| Formula | Space group | Case | Functional | Remark | Result |
|---|---|---|---|---|---|
| GdTe2 (gadolinium ditelluride) | P4/nmm, No. 129 | (100) slab, 11.0 Å thick film | HISS | - | net magnetization 2.27 μB per atom |
| sinoite (disilicon dinitride oxide) | - | H at the O position (H_O), on 1 of 12 sublattice sites | LDA | - | net spin magnetisation per cell 1 Bohr magnetons; maximum local spin moment 0.174 Bohr magnetons |
| Mo5Pt4 | I4/mmm | (110) surface, 11.8 Å film | LDA | doubtful: it includes the strain energy of another functional's geometry | γ_surf 2.83 J/m2 |
| KTlTeSe4 | Cm, No. 8 | neutral K vacancy (V_K), 28-atom supercell, referenced to the pure elements | GGA-PBEsol | - | E_f 2.81 eV |
| double perovskite Ca2ScSbO6 | - | (010) slab, 5.6 Å thick film | GGA-PBEsol | - | γ_surf 1.31 J/m2 |
| Sc6IrO12 | R-3, No. 148 | - | r²SCAN | - | mean atomic volume 11.3 Å³/atom |
| Y3PdIn2Al3 | P-62m | - | GGA-PBEsol | - | E_f -0.68 eV atom⁻¹ |
| Rb2MnF5 | P4/mmm | - | HSE | not the ground state | calculated band-gap energy 3.07 eV |